Calculated properties

| formula | functional | remark | result |
|---|---|---|---|
| interstitial H in non-crystalline Ga-Zn oxide of metal ratio Ga:Zn = 5:1 | DD-PBE0 | a learned potential made the glass; not checked against measurements | standard deviation over sites of the transition level (+1/-1, counting only the hydride at -1) 0.20 eV |
| H at an interstitial site in amorphous InGaZnO4 formed by cooling at 3 K/ps | HISS | a learned potential made the glass; not checked against measurements | standard deviation over sites of the transition level (+1/-1, counting only the hydride at -1) 0.17 eV |
| one N atom replacing one O atom in amorphous In-Ga-Zn oxide (In:Ga:Zn atomic ratio 4:2:3) | r2SCAN meta-GGA | a learned potential made the glass; not checked against measurements, and a related check on crystals missed; a single hole may be bound too weakly | standard deviation over sites of the transition level (+1/0) 0.23 eV; standard deviation over sites of the transition level (0/-1) 0.32 eV; standard deviation over sites of the transition level above valence band (+1/0) 0.24 eV; standard deviation over sites of the transition level above valence band (0/-1) 0.32 eV |
| F on O's site in amorphous In-Zn oxide (In:Zn = 2:1) | HSE06 hybrid DFT | a learned potential made the glass; not checked against measurements; only 8 of 16 sites gave a value; some sites trap no further electrons; some of its traps are shallow in r2SCAN, and may ionise in a larger cell | standard deviation over sites of the transition level (+1/-1) 0.32 eV |
| N occupying the oxygen site in a-Ga2O3 | HSE06 hybrid DFT | a learned potential made the glass; not checked against measurements, and a related check on crystals missed; a single hole may be bound too weakly | standard deviation over sites of the transition level (+1/0) 0.51 eV; standard deviation over sites of the transition level (0/-1) 0.21 eV; standard deviation over sites of the transition level above valence band (+1/0) 0.53 eV; standard deviation over sites of the transition level above valence band (0/-1) 0.23 eV |
| a-In-Ga-Zn-O (In:Ga:Zn = 2:1:2) containing an O_i defect | HSE06 hybrid DFT | a learned potential made the glass; not checked against measurements, and a related check on crystals missed | standard deviation over sites of the transition level (0/-2) 0.23 eV; standard deviation over sites of the transition level above valence band (0/-2) 0.25 eV |
| a-In-Ga-Zn-O (In:Ga:Zn = 5:1:6) containing an H_i defect | r2SCAN meta-GGA | a learned potential made the glass; not checked against measurements; the RPA puts such levels lower in energy | standard deviation over sites of the transition level (+1/-1, counting only the hydride at -1) 0.15 eV |
| hydrogen-occupied oxygen vacancy (one H) in a-In-Ga-Zn-O, metal atomic ratio In:Ga:Zn = 10:1:1 | r2SCAN meta-GGA | a learned potential made the glass; not checked against measurements; the RPA puts such levels lower in energy; leaves out sites that trap nothing; some of its traps are shallow in r2SCAN, and may ionise in a larger cell | standard deviation over sites of the transition level (+1/-1) 0.33 eV; standard deviation over sites of the transition level (+1/-1, after any downhill hop at each charge) 0.29 eV |
| a-In-Ga-Zn-O (In:Ga:Zn = 2:1:3) containing an H_i defect | HSE06 (relaxed in HSE06) | a learned potential made the glass; not checked against measurements; the RPA puts such levels lower in energy; some of its traps are shallow in r2SCAN, and may ionise in a larger cell | standard deviation over sites of the transition level (+1/-1) 0.21 eV; standard deviation over sites of the transition level (+1/-1, after any downhill hop at each charge) 0.22 eV |
| O vacancy occupied by two H in amorphous Ga-Zn oxide with Ga:Zn = 1:2 | r2SCAN meta-GGA | a learned potential made the glass; not checked against measurements; the RPA puts such levels lower in energy | standard deviation over sites of the transition level (+2/0) 0.28 eV; standard deviation over sites of the transition level (+2/0, after any downhill hop at each charge) 0.25 eV |
| O-site vacancy in amorphous quaternary In–Ga–Zn–O, In:Ga:Zn = 1:1:2 | HSE06 (relaxed in HSE06) | a learned potential made the glass; not checked against measurements; the RPA puts such levels lower in energy; some of its traps are shallow in r2SCAN, and may ionise in a larger cell | standard deviation over sites of the transition level (+2/0) 0.28 eV; standard deviation over sites of the transition level (+2/0, after any downhill hop at each charge) 0.35 eV; standard deviation over sites of the transition level (+2/0, with both charges kept at one site) 0.26 eV |
| interstitial O in non-crystalline In-Zn oxide of metal ratio In:Zn = 5:1 | HSE06 hybrid DFT | a learned potential made the glass; not checked against measurements, and a related check on crystals missed | standard deviation over sites of the transition level (0/-2) 0.16 eV; standard deviation over sites of the transition level above valence band (0/-2) 0.21 eV |
| a-In-Ga-Zn-O (In:Ga:Zn = 1:2:1) containing an H_i defect | DD-PBE0 | a learned potential made the glass; not checked against measurements; some of its traps are shallow in r2SCAN, and may ionise in a larger cell | standard deviation over sites of the transition level (+1/-1) 0.25 eV; standard deviation over sites of the transition level (+1/-1, after any downhill hop at each charge) 0.25 eV |
| N occupying the oxygen site in a-In2O3 | HSE06 hybrid DFT | a learned potential made the glass; not checked against measurements, and a related check on crystals missed; a single hole may be bound too weakly | standard deviation over sites of the transition level (+1/0) 0.41 eV; standard deviation over sites of the transition level (0/-1) 0.42 eV; standard deviation over sites of the transition level above valence band (+1/0) 0.42 eV; standard deviation over sites of the transition level above valence band (0/-1) 0.43 eV |
| a-In-Ga-Zn-O (In:Ga:Zn = 3:2:1) containing an H_i defect | r2SCAN meta-GGA | a learned potential made the glass; not checked against measurements; the RPA puts such levels lower in energy; some of its traps are shallow in r2SCAN, and may ionise in a larger cell | standard deviation over sites of the transition level (+1/-1) 0.21 eV; standard deviation over sites of the transition level (+1/-1, after any downhill hop at each charge) 0.19 eV |
| one F atom replacing one O atom in amorphous In-Ga-Zn oxide (In:Ga:Zn atomic ratio 1:1:4) | HSE06 (relaxed in HSE06) | a learned potential made the glass; not checked against measurements; some of its traps are shallow in r2SCAN, and may ionise in a larger cell | standard deviation over sites of the transition level (+1/-1) 0.27 eV |